Calculated properties

low-density amorphous InGaZnO4 (5.53 g/cm³), O atom (bonded to 1 In, 1 Ga and 1 Zn at 1.83 to 2.13 Å), quenched structure 2, no defects by r2SCAN with semicore states (remark: such values missed their lab check; a learned potential made the glass) -> nuclear quadrupole coupling constant C_Q of ¹⁷O 4.84 MHz